Calculated properties

Task: estimate the binary-encounter-Bethe (BEB) theory on Hartree-Fock orbitals with an ωB97M-V threshold result for gaseous Ga(tBu) (name: (tert-butyl)gallium) (remark: this method missed its lab check).
Answer: maximum total EI cross section 14.5 Å²

Q: What does binary-encounter-Bethe (BEB) theory on Hartree-Fock orbitals with an ωB97M-V threshold give for gaseous SiCl(NMe2) (name: chloro(dimethylamido)silicon) (remark: this method missed its lab check)?
A: The maximum total EI cross section is 13.8 Å².

Q: What does binary-encounter-Bethe (BEB) theory on Hartree-Fock orbitals with an ωB97M-V threshold give for gaseous Ti(NHtBu)(OMe)3 (name: (tert-butylamido)trimethoxotitanium) (remark: not checked against measurements)?
A: The maximum total EI cross section is 28.4 Å² and the E(σ_max) for electron-impact ionization is 82 eV.

Task: estimate the binary-encounter-Bethe (BEB) theory on Hartree-Fock orbitals with an ωB97M-V threshold result for gaseous AlH2(NMe2) (name: (dimethylamido)dihydridoaluminium) (remark: this method missed its lab check).
Answer: maximum total EI cross section 11.6 Å²

Task: estimate the binary-encounter-Bethe (BEB) theory on G0W0 levels//ωB97X-D3(BJ) result for gaseous BiI (name: bismuth monoiodide) (remark: this method missed its lab check).
Answer: maximum total EI cross section 11.5 Å²

Task: estimate the binary-encounter-Bethe (BEB) theory on Hartree-Fock orbitals with an ωB97M-V threshold result for gaseous ICl2 (name: iodine dichloride) (remark: this method missed its lab check; its ionization threshold is unsure).
Answer: maximum total EI cross section 10.9 Å²

Q: What does binary-encounter-Bethe (BEB) theory on G0W0 levels//ωB97X-D3(BJ) give for gaseous RuOBr4 (name: tetrabromooxoruthenium) (remark: not checked against measurements)?
A: The maximum total EI cross section is 23.5 Å² and the E(σ_max) for electron-impact ionization is 66 eV.

Task: estimate the binary-encounter-Bethe (BEB) theory on Hartree-Fock orbitals with an ωB97M-V threshold result for gaseous TeOF (name: fluorooxotellurium) (remark: this method missed its lab check).
Answer: maximum total EI cross section 6.14 Å²